Crystal & Symmetry & System & Functional & Remark & Result \\
\hline
monoclinic HfO$_2$ & - & In incorporated on the Hf sublattice adjacent to La incorporated on the Hf sublattice ($\mathrm{In_{Hf}}$–$\mathrm{La_{Hf}}$), charge -1, spin 1/2, about C1 symmetry, nucleus: Hf with 7 O at 2.05 to 2.21 Å, 2.18 Å from the atom with the most spin & PBEsol on HSE06 geometries & this charge is never the stable one & local spin population from Voronoi analysis -0.005 electrons \\
4H-SiC & - & Sc incorporated on the Si sublattice ($\mathrm{Sc_{Si}}$), 4H polytype, charge 0, spin 1/2, on the quasi-cubic site of Si, about Cs symmetry, nucleus: Si with 4 C at 1.86 to 1.89 Å, 4.5 Å from the atom with the most spin, mean of 2 alike & hybrid DFT (HSE06) & - & local spin population from Voronoi analysis 0.009 electrons; PAW-sphere p spin population of the atom 0.006 electrons; d-orbital spin population in the atom's PAW sphere 0.003 electrons \\
diamond cubic Si & Fd$\bar{3}$m & Cu at an interstitial site ($\mathrm{Cu_{i}}$), charge 0, spin 1/2, about Td symmetry, nucleus: Si with 4 Si at 2.35 to 2.36 Å, 4.78 Å from the atom with the most spin, mean of 4 alike & r2SCAN on HSE06 geometries & probably depends on the cell's size & local spin population from Voronoi analysis 0.029 electrons \\
α-Ge & - & substitutional C adjacent to substitutional S ($\mathrm{C_{Ge}}$–$\mathrm{S_{Ge}}$), at the measured lattice, charge +1, spin 1/2, about C3v symmetry, nucleus: Ge with 4 Ge at 2.45 Å, 5.76 Å from the atom with the most spin, mean of 3 alike & DD-PBE0 on HSE06 geometries & - & local spin population from Voronoi analysis 0.015 electrons \\